crystal	space group	system	method	remark	result
NaGaCr2O8	C2/m, No. 12	+3.6% (100) biaxial strain, out-of-plane dimension fixed	DFT-PBEsol	doubtful	harmonic mean of the directional hole effective masses 2.144 m0
Na3TaSe3Te	Cmc21, No. 36	-	DFT-HSE06	-	calculated direct gap Eg,dir 1.954 eV